compound & case & method & remark & binding energy of occupied level 25 (counted from the highest, with levels of like energy grouped) [eV] & binding energy of occupied level 26 (counted from the highest, with levels of like energy grouped) [eV] & binding energy of occupied level 27 (counted from the highest, with levels of like energy grouped) [eV] & binding energy of occupied level 28 (counted from the highest, with levels of like energy grouped) [eV] & binding energy of occupied level 29 (counted from the highest, with levels of like energy grouped) [eV] \\
\hline
gaseous Ga(C5Me5)Me & name: methyl(pentamethylcyclopentadienyl)gallium & G0W0@ωB97X-D3(BJ)//ωB97X-D3(BJ) & not checked against measurements & 24.5 & 24.6 & 24.6 & 24.8 & 26.8 \\